DFT results

Within r2SCAN+U, averaged at 300 K, 3R-CuFeO2 is found to have a ⟨mh*⟩ of 3.63 mₑ.
BPN2 (space group Pmn21) (temperature: 300, bands: hse06, carriers: holes, doping: 19) was studied in strained cells' stresses (r2SCAN), where its P-wave modulus M as provided to AMSET equals 402 GPa.